{"formula": "Rb2PtC2O6", "sg": "C2/m, #12", "xc": "r²SCAN", "d_NN(C–O) [Å]": 1.24, "d_NN(Pt–O) [Å]": 2.03, "d_NN(Rb–O) [Å]": 2.86}